First-principles data

HSE predicts that Ag_Pt in intermetallic Y2Pt (space group Pnma) (1 of 8 replaced) has a density of electronic states g(E) within roughly 0.4 eV on either side of the Fermi level of 0.764 states/eV per atom.